Computed values

At the PBEsol ΔSCF on r2SCAN geometries level, F on O's site next to N on O's site in hexagonal La2O3 (space group P-3m1) (charge -2, on the O site with 6 La at 2.73 Å and the O site with 4 La at 2.37 to 2.45 Å, atom: O with 4 La at 2.34 to 2.47 Å, 4.0 Å from the defect) (remark: such values missed their lab check) shows a ΔE$_{B}$(O 1s) relative to the same site in the perfect lattice of -0.31 eV and an O 1s core-level binding energy shift relative to the average over O sites in the perfect crystal of -0.18 eV.
According to PBEsol ΔSCF on HSE06 geometries, an O atom (bonded to 4 Hf at 2.18 to 2.23 Å; 3.1 Å from the defect's centre; 2.6 Å into the monoclinic HfO2 from the interface) at an O vacancy (charge 0; 0.8 Å into the monoclinic HfO2 from the interface) in a stack of m-HfO$_{2}$(001)/a-SiO$_{2}$ heterostructure (remark: atoms' shifts narrowly missed their lab check; one small model of the interface) has an O 1s core-level shift (CLS) referenced to the mean binding energy within the m-HfO$_{2}$ in the absence of the defect of 0.03 eV, an O 1s core-level shift in the initial-state approximation, referenced to the average over interior sites of defect-free m-HfO$_{2}$ of 0.02 eV and a screening part of the O 1s XPS chemical shift, measured from the mean line position within the monoclinic HfO$_{2}$ with the defect absent of 0.01 eV.